- Sb4Te3 (space group C2/m), Pb substituting for Sb (site 4 of 4), 1 in 24: BEEF-vdW ΔE_sub -0.51 eV
- ordered Mg0.5Cd0.5S0.75Te0.25 (11-20) surface (space group R3m), 8.4 Å film: r2SCAN+rVV10 CBM depth below vacuum 3.81 eV
- Co2FeSi (space group Fm-3m), Ni substituting for Si, 1 in 8: PBEsol+DMFT maximum long-time d-shell magnetic moment in the paramagnetic phase 2.529 μ_B, instantaneous d-shell moment (maximum over sites) 2.738 μ_B
- Al5Co2RhRu2 (space group P1): r²SCAN a-axis length 2.947 angstrom, lattice constant b 6.510 angstrom, unit-cell edge length c 6.525 angstrom
- Ru6SbTi5 (001) surface (space group Immm), 13.0 Å film: HSE06 calculated band gap 0.00 eV
- PRbZn (11-20) surface (space group P-6m2), 10.1 Å film: HSE06 γ_surf 0.42 J m-2
- B6Sc2Ti (space group P-31m), Hf substituting for Sc, 1 in 12: MS0 (remark: doubtful: it includes the strain energy of another functional's geometry) ΔE_sub -0.55 eV
- Ge2Si (110) surface (space group Cmc21), 11.8 Å film, hydrogen-capped: HSE06 slab thickness between the outermost non-H nuclei 9.774 angstrom, minimum interatomic distance excluding H atoms 2.385 angstrom